Calculated properties

Formula, Symmetry, Case, Theory, Plasma energy of the free electrons [eV]
BaIr₂P₂, "I4/mmm, no. 139", -, "r²SCAN, from the optical spectrum", 4.31
TiCuSi, Pnma, -, "r²SCAN+rVV10, from the optical spectrum", 2.69
Hf₂NH₂, "P3̄m1, no. 164", -, "r²SCAN+rVV10, from the optical spectrum", 6.74
CaLuC₄, "C2/m, no. 12", -, "r²SCAN, from the optical spectrum", 4.41
NaHg, "Fd3̄m, no. 227", -, "r²SCAN, from the optical spectrum", 5.45
BaN₂, "C2/c, no. 15", "wavelength: 633, thickness: 10", "r²SCAN+rVV10, from the optical spectrum", 3.71
MgHgCd, "Pnma, no. 62", -, "r²SCAN, from the optical spectrum", 7.41
MgHf₂N₃, "P3̄m1, no. 164", -, "r²SCAN+rVV10, from the optical spectrum", 4.69
ScCoNiSi₂, "I4̄m2, no. 119", "wavelength: 633, thickness: 10", "PBEsol, from the optical spectrum", 3.31
Cs₂Au, "Cmcm, no. 63", -, "r²SCAN, from the optical spectrum", 1.65
Ti2Ag2In, I4/mmm, -, "r²SCAN, from the optical spectrum", 4.01
Na₄In₂H, "Cmmm, no. 65", -, "r²SCAN+rVV10, from the optical spectrum", 4.14
LiHgZn, "Pnma, no. 62", -, "r²SCAN, from the optical spectrum", 6.02
Cs2Ag2Cl, P4/mmm, -, "r²SCAN, from the optical spectrum", 3.95
Os2O5Cl2, I4/mmm, -, "r²SCAN, from the optical spectrum", 4.22
Lu₂SnC, "P6₃/mmc, no. 194", "wavelength: 633, thickness: 10", "r²SCAN+rVV10, from the optical spectrum", 4.71
Pd₃ZnIn₂, "P3̄m1, no. 164", "wavelength: 633, thickness: 10", "PBEsol, from the optical spectrum", 7.76
Pt₂CuAl₄, "R3̄m, no. 166", -, "r²SCAN, from the optical spectrum", 7.27
BaCaPd, I4mm, "wavelength: 532, thickness: 10", "PBEsol, from the optical spectrum", 1.48
Pd₅As, "C2/m, no. 12", -, "r²SCAN, from the optical spectrum", 3.55
BaCu2Sb2, P4/nmm, -, "r²SCAN, from the optical spectrum", 4.53
YRe₂AlC, "Cmcm, no. 63", -, "r²SCAN, from the optical spectrum", 3.61
ZnAl, "R3̄m, no. 166", -, "r²SCAN, from the optical spectrum", 10.43
BaSb₈, "P4/mmm, no. 123", -, "r²SCAN+rVV10, from the optical spectrum", 7.04